antiperovskite MgCNi₃ (external pressure of 12 GPa) was studied in PBE, where its density of states N(E) averaged over approximately EF ± 0.2 eV equals 0.870 states/eV per atom.
epsilon-TiH₂ was studied in r²SCAN, where its crystal density equals 3.889 g/cc, its average nearest-neighbor distance ⟨dNN⟩ equals 1.908 angstrom, its a-axis lattice constant equals 3.195 angstrom, its unit-cell parameter c equals 4.172 angstrom and its minimum nearest-neighbour distance for Ti equals 1.908 angstrom. In the lab, it shows a density of 3.9 g/cm³ (tetragonal) and a = 4.44 Å (ε, face-centred tetragonal, face-centred tetragonal cell, cathodically formed hydride layer).